compound	system	theory	remark	result
amorphous Al2O3 with a surface fluorine density of 7.2 nm⁻²	surface Al atom (bonded to F and 3 O; 1.6 Å below the adsorbate-free surface's top heavy atom) beside intact adsorbed AlMe3, surface coverage 0.90 nm⁻²	HSE06 ΔSCF on r2SCAN+rVV10 geometries	its lab check passed, but had no case like this; one small patch, and a learned potential made the glass; the surface is metastable, as it has a lower form; partly dissociated, with a bond stretched by over 18%; its calibration, in a metal, may not carry over; at best metastable, as a reacted form is lower; a bond of the surface opens	Al 2p3/2 XPS binding energy referred to the vacuum level of the surface before adsorption and calibrated to a single measured peak 81.15 eV
adsorbate-free Al (111) facet	surface Al atom (bonded to 9 Al, and to O of the adsorbate; level with the adsorbate-free surface's top heavy atom; one of 4 alike) beside reacted O2 (split into 2 × O (on Al)), surface coverage 0.91 nm⁻²	PBEsol ΔSCF on r2SCAN+rVV10 geometries	its lab check passed, but had no case like this; other products may be lower	aluminum 2p3/2 electron binding energy below the Fermi level after calibration against a single experimental peak 73.07 eV; binding energy offset of the aluminum 2p3/2 photoemission peak from the substrate's own peak 0.43 eV